{"formula": "Sc4Ge3", "sg": "I-43d", "case": "In substituting for Ge, 1 in 12", "xc": "PET-OMat-S (machine-learned potential)", "substitution energy [eV]": 1.59}
{"formula": "V2WMoSi8", "sg": "P2/m", "case": "Hf substituting for V (site 2 of 2), 1 in 4", "xc": "PBEsol", "substitution energy [eV]": 0.71}
{"formula": "tetragonal Mo3B2", "sg": "P4/mbm", "case": "Cr_Mo center (12-fold site), sublattice concentration 1/18", "xc": "BEEF-vdW", "substitution energy [eV]": -0.20}
{"formula": "trigonal Ga5AlN5As", "sg": "P3m1", "case": "Zn_Ga center (site 1 of 5), sublattice concentration 1/20", "xc": "r2SCAN+D3(BJ)-ATM", "remark": "doubtful", "substitution energy [eV]": 0.14}
{"formula": "B2 NiAl", "sg": "Pm-3m", "case": "Mn substituting for Ni, 1 in 16", "xc": "PBEsol", "substitution energy [eV]": 1.04}
{"formula": "Sc3S4", "sg": "P-1", "case": "Cl substituting for S (4-fold site), 1 in 16", "xc": "PBEsol", "substitution energy [eV]": 0.08}
{"formula": "A15 Ti3Pt", "case": "Bi_Ti center, sublattice concentration 1/24", "xc": "PBEsol", "substitution energy [eV]": 1.10}
{"formula": "orthorhombic RuB2", "case": "Sb_Ru center, sublattice concentration 1/8", "xc": "BEEF-vdW", "remark": "doubtful: it includes the strain energy of another functional's geometry", "substitution energy [eV]": 6.38}
{"formula": "chalcopyrite CuAlTe2", "case": "P_Cu center, sublattice concentration 1/8", "xc": "r2SCAN", "substitution energy [eV]": 2.69}
{"formula": "PdNb2Se6", "sg": "C2/m", "case": "Sb substituting for Se (site 2 of 3), 1 in 30", "xc": "r2SCAN", "remark": "doubtful: it includes the strain energy of another functional's geometry", "substitution energy [eV]": 1.75}
{"formula": "triclinic Cd4Hg3S6Se", "sg": "P1", "case": "Te_S center (site 6 of 6), sublattice concentration 1/12", "xc": "r2SCAN", "substitution energy [eV]": 0.48}
{"formula": "monoclinic SrCa2LaIr", "sg": "P2/m", "case": "Fe_Ir center, sublattice concentration 1/6", "xc": "HSE06", "remark": "doubtful: it includes the strain energy of another functional's geometry", "substitution energy [eV]": 2.32}
{"formula": "cubic MgZrRhAl", "sg": "F-43m", "case": "Si_Al center, sublattice concentration 1/8", "xc": "HSE06", "remark": "doubtful: it includes the strain energy of another functional's geometry", "substitution energy [eV]": 0.83}
{"formula": "monoclinic Hf2STe3", "sg": "Pm", "case": "As_Te center (site 2 of 3), sublattice concentration 1/12", "xc": "BEEF-vdW", "substitution energy [eV]": 0.89}
{"formula": "rhombohedral In2S3", "sg": "R-3c", "case": "Nb_In center, sublattice concentration 1/12", "xc": "N12", "remark": "doubtful", "substitution energy [eV]": -0.41}
{"formula": "NaBa3TaO6", "sg": "R-3c", "case": "Ge substituting for Ta, 1 in 4", "xc": "HSE06", "substitution energy [eV]": 7.77}